Computed values

Task: estimate the HSE06 on r²SCAN geometries result for an In atom (with a share of the trapped electrons; neighbours O at 2.08, 2.11 and 2.28 Å; nearest metal In at 2.82 Å; 3.17 Å from the defect) at interstitial H (charge -1; as a hydroxyl; nearest metals In at 2.6 Å, In at 2.7 Å, In at 3.2 Å, In at 3.2 Å and In at 3.4 Å) in amorphous oxide of In and Zn in the atomic ratio 1:1 (remark: such values missed their lab check, which had only other elements; a learned potential made the glass; it may ionize in a larger cell; metals trap two of the electrons, and in HSE06 such forms are almost never as stable as charge +1).
Answer: quadrupole coupling C_Q of ¹¹⁵In 379 MHz and field-gradient asymmetry η 0.84

Task: estimate the HSE06 on r²SCAN geometries result for an In atom (neighbours O at 2.15, 2.28, 2.29, 2.29 and 2.35 Å; H at 1.73 Å; nearest metal Ga at 3.16 Å; 1.73 Å from the defect) at interstitial H (charge -1; as H on metal; nearest metals In at 1.7 Å, Ga at 2.4 Å, Ga at 2.9 Å, In at 2.9 Å and In at 3.2 Å) in amorphous In-Ga-Zn-O (In:Ga:Zn = 3:1:1) (remark: such values missed their lab check, which had only other elements; a learned potential made the glass; usually not the lowest form at this charge).
Answer: quadrupole coupling C_Q of ¹¹⁵In -339 MHz and field-gradient asymmetry η 0.20

Task: estimate the HSE06 on r²SCAN geometries result for an In atom (bonded to 6 O at 2.09 to 2.42 Å) in amorphous oxide of In and Ga in the atomic ratio 2:1 (defect-free, quenched sample 8) (remark: such values missed their lab check, which had only other elements; a learned potential made the glass).
Answer: quadrupole coupling C_Q of ¹¹⁵In -248 MHz

Task: estimate the HSE06 on r²SCAN geometries result for an In atom (bonded to 5 O at 2.06 to 2.37 Å) in amorphous In-Ga-Zn-O (In:Ga:Zn = 2:1:3) (defect-free, quenched sample 3) (remark: such values missed their lab check, which had only other elements; a learned potential made the glass).
Answer: quadrupole coupling C_Q of ¹¹⁵In 211 MHz

Task: estimate the LAK on r²SCAN geometries result for an In atom (bonded to 5 O; 3.28 Å from the defect) at two interstitial H from a split H2 (charge 0; as one H on metal and a hydroxyl; the metals nearest to either H are In at 1.7 Å, In at 2.7 Å, In at 2.8 Å, In at 2.9 Å and In at 3.2 Å) in amorphous-phase In2O3 (remark: such values missed their lab check, which had only other elements; a learned potential made the glass; includes a lasting rearrangement of the glass).
Answer: quadrupole coupling C_Q of ¹¹⁵In 144 MHz

Q: What does r2SCAN meta-GGA give for an In atom (bonded to 5 O; to 6 O without the defect; 2.39 Å from the defect) at an O vacancy (charge +2; the missing O was bonded to 1 In and 2 Ga; nearest metals Ga at 1.8 Å, In at 2.4 Å, Ga at 2.7 Å, Ga at 3.2 Å and In at 3.6 Å) in amorphous In-Ga-Zn-O (In:Ga:Zn = 1:1:2) (remark: such values missed their lab check, which had only other elements; a learned potential made the glass)?
A: The quadrupole coupling C_Q of ¹¹⁵In is -202 MHz and the field-gradient asymmetry η is 0.82.

Q: What does HSE06 on r²SCAN geometries give for an In atom (bonded to 5 O at 2.07 to 2.22 Å) in amorphous In-Ga-Zn-O (In:Ga:Zn = 2:1:1) (defect-free, quenched sample 8) (remark: such values missed their lab check, which had only other elements; a learned potential made the glass)?
A: The quadrupole coupling C_Q of ¹¹⁵In is 177 MHz.

Task: estimate the HSE06 on r²SCAN geometries result for an In atom (bonded to 5 O; to 6 O without the defect; 2.57 Å from the defect) at interstitial H (charge +1; as a hydroxyl; nearest metals Zn at 2.5 Å, In at 2.6 Å, In at 2.7 Å, In at 3.1 Å and Zn at 3.1 Å) in amorphous In-Zn oxide (In:Zn = 2:1) (remark: such values missed their lab check, which had only other elements; a learned potential made the glass; includes a lasting rearrangement of the glass).
Answer: quadrupole coupling C_Q of ¹¹⁵In -197 MHz

Task: estimate the HSE06 on r²SCAN geometries result for an In atom (bonded to 6 O at 2.10 to 2.50 Å) in amorphous In-Ga-Zn oxide (In:Ga:Zn = 1:4:1) (defect-free, quenched sample 8) (remark: such values missed their lab check, which had only other elements; a learned potential made the glass).
Answer: quadrupole coupling C_Q of ¹¹⁵In -198 MHz

Task: estimate the r2SCAN meta-GGA result for an In atom (bonded to 6 O; 3.29 Å from the defect) at an O vacancy (charge +2; the missing O was bonded to 1 In and 2 Ga; nearest metals Ga at 1.9 Å, Ga at 2.1 Å, In at 2.1 Å, In at 3.3 Å and Ga at 3.5 Å) in amorphous In-Ga-Zn-O (In:Ga:Zn = 3:2:1) (remark: such values missed their lab check, which had only other elements; a learned potential made the glass; includes a lasting rearrangement of the glass).
Answer: quadrupole coupling C_Q of ¹¹⁵In -234 MHz and field-gradient asymmetry η 0.24

Q: What does HSE06 on r²SCAN geometries give for an In atom (bonded to 4 O; to 5 O without the defect; 2.14 Å from the defect) at an O vacancy (charge 0; the missing O was bonded to 1 In, 1 Ga and 2 Zn; nearest metals Ga at 1.6 Å, Zn at 1.7 Å, In at 2.1 Å, Zn at 2.6 Å and Ga at 3.3 Å) in amorphous In-Ga-Zn-O (In:Ga:Zn = 1:1:4) (remark: such values missed their lab check, which had only other elements; a learned potential made the glass)?
A: The quadrupole coupling C_Q of ¹¹⁵In is 234 MHz.

Q: What does r2SCAN meta-GGA give for an In atom (bonded to 6 O at 2.08 to 2.33 Å) in amorphous In-Zn oxide (In:Zn = 5:1) (defect-free, quenched sample 6) (remark: such values missed their lab check, which had only other elements; a learned potential made the glass)?
A: The quadrupole coupling C_Q of ¹¹⁵In is -185 MHz and the field-gradient asymmetry η is 0.82.

Task: estimate the LAK on r²SCAN geometries result for an In atom (bonded to 5 O; 3.13 Å from the defect) at interstitial H (charge +1; as a hydroxyl; nearest metals Ga at 2.3 Å, Ga at 2.5 Å, Ga at 2.7 Å, In at 2.9 Å and In at 3.1 Å) in amorphous oxide of In and Ga in the atomic ratio 1:5 (remark: such values missed their lab check, which had only other elements; a learned potential made the glass).
Answer: quadrupole coupling C_Q of ¹¹⁵In 280 MHz

Q: What does HSE06 on r²SCAN geometries give for an In atom (bonded to 6 O at 2.11 to 2.33 Å) in amorphous In-Ga-Zn oxide (In:Ga:Zn = 4:1:1) (defect-free, quenched sample 5) (remark: such values missed their lab check, which had only other elements; a learned potential made the glass; the sign means little, as η is near 1)?
A: The quadrupole coupling C_Q of ¹¹⁵In is -95 MHz.

Q: What does HSE06 on r²SCAN geometries give for an In atom (bonded to 4 O and 1 H; to 4 O without the defect; 1.94 Å from the defect) at an O vacancy holding one H (charge +1; as H on metal; the missing O was bonded to 2 In and 1 Ga; nearest metals In at 2.0 Å, Ga at 2.0 Å, In at 2.1 Å, Ga at 3.2 Å and Zn at 3.6 Å) in amorphous In-Ga-Zn oxide (In:Ga:Zn = 2:1:2) (remark: such values missed their lab check, which had only other elements; a learned potential made the glass; includes a lasting rearrangement of the glass)?
A: The quadrupole coupling C_Q of ¹¹⁵In is 288 MHz.

Q: What does HSE06 on r²SCAN geometries give for an In atom (bonded to 5 O at 2.05 to 2.19 Å) in amorphous In-Ga-Zn-O (In:Ga:Zn = 10:1:1) (defect-free, quenched sample 5) (remark: such values missed their lab check, which had only other elements; a learned potential made the glass; the sign means little, as η is near 1)?
A: The quadrupole coupling C_Q of ¹¹⁵In is -209 MHz.

Q: What does HSE06 on r²SCAN geometries give for an In atom (bonded to 5 O; 3.20 Å from the defect) at an O vacancy (charge +2; the missing O was bonded to 2 In and 1 Ga; nearest metals Ga at 2.1 Å, In at 2.3 Å, In at 3.2 Å, In at 3.2 Å and Zn at 4.0 Å) in low-density non-crystalline InGaZnO4 (mass density 4.75 g/cm³) (remark: such values missed their lab check, which had only other elements; a learned potential made the glass; includes a lasting rearrangement of the glass)?
A: The quadrupole coupling C_Q of ¹¹⁵In is -270 MHz.

Q: What does HSE06 on r²SCAN geometries give for an In atom (bonded to 3 O and 2 H; to 5 O without the defect; 1.82 Å from the defect) at an O vacancy with two H 4.3 Å away (charge 0; as two H on metals; the missing O was bonded to 4 In; the metals nearest to the vacant site are In at 2.2 Å, In at 2.7 Å, In at 2.7 Å, In at 2.9 Å and Zn at 3.0 Å) in amorphous In-Zn oxide (In:Zn = 1:2) (remark: such values missed their lab check, which had only other elements; a learned potential made the glass; includes a lasting rearrangement of the glass)?
A: The quadrupole coupling C_Q of ¹¹⁵In is -221 MHz.

Q: What does r2SCAN meta-GGA give for an In atom (bonded to 6 O at 2.11 to 2.37 Å) in amorphous In-Ga-Zn oxide (In:Ga:Zn = 1:3:6) (defect-free, quenched sample 6) (remark: such values missed their lab check, which had only other elements; a learned potential made the glass)?
A: The quadrupole coupling C_Q of ¹¹⁵In is 187 MHz and the field-gradient asymmetry η is 0.85.

Q: What does LAK on r²SCAN geometries give for an In atom (bonded to 6 O; 2.65 Å from the defect) at interstitial H (charge -1; as a hydroxyl; nearest metals In at 2.3 Å, In at 2.4 Å, In at 2.7 Å, In at 2.9 Å and In at 2.9 Å) in amorphous oxide of In and Ga in the atomic ratio 3:1 (remark: such values missed their lab check, which had only other elements; a learned potential made the glass; metals trap two of the electrons, and in HSE06 such forms are almost never as stable as charge +1)?
A: The quadrupole coupling C_Q of ¹¹⁵In is -96 MHz.

Q: What does r2SCAN meta-GGA give for an In atom (bonded to 6 O at 2.11 to 2.49 Å) in amorphous In-Ga-Zn-O (In:Ga:Zn = 5:1:3) (defect-free, quenched sample 5) (remark: such values missed their lab check, which had only other elements; a learned potential made the glass)?
A: The quadrupole coupling C_Q of ¹¹⁵In is 323 MHz and the field-gradient asymmetry η is 0.40.

Q: What does HSE06 on r²SCAN geometries give for an In atom (bonded to 5 O; 3.84 Å from the defect) at an O vacancy holding one H (charge -1; as H on metal; the missing O was bonded to 3 In and 1 Ga; nearest metals Ga at 1.8 Å, In at 2.2 Å, In at 2.4 Å, In at 2.7 Å and Ga at 2.8 Å) in amorphous oxide of In and Ga in the atomic ratio 1:2 (remark: such values missed their lab check, which had only other elements; a learned potential made the glass; metals trap two of the electrons, and in HSE06 such forms are almost never as stable as charge +1; includes a lasting rearrangement of the glass; the sign means little, as η is near 1)?
A: The quadrupole coupling C_Q of ¹¹⁵In is 152 MHz.

Q: What does LAK on r²SCAN geometries give for an In atom (bonded to 6 O; 3.88 Å from the defect) at an O vacancy holding one H (charge +1; as H on metal; the missing O was bonded to 1 In and 2 Ga; nearest metals Ga at 1.9 Å, In at 2.2 Å, Ga at 2.4 Å, Ga at 2.9 Å and Ga at 3.5 Å) in amorphous oxide of In and Ga in the atomic ratio 1:1 (remark: such values missed their lab check, which had only other elements; a learned potential made the glass)?
A: The quadrupole coupling C_Q of ¹¹⁵In is 230 MHz.

Q: What does LAK on r²SCAN geometries give for an In atom (bonded to 6 O; 2.66 Å from the defect) at interstitial H (charge -1; as a hydroxyl; nearest metals Zn at 2.3 Å, Ga at 2.6 Å, In at 2.7 Å, In at 2.7 Å and In at 2.8 Å) in amorphous In-Ga-Zn-O (In:Ga:Zn = 1:2:1) (remark: such values missed their lab check, which had only other elements; a learned potential made the glass; metals trap two of the electrons, and in HSE06 such forms are almost never as stable as charge +1; includes a lasting rearrangement of the glass)?
A: The quadrupole coupling C_Q of ¹¹⁵In is -265 MHz.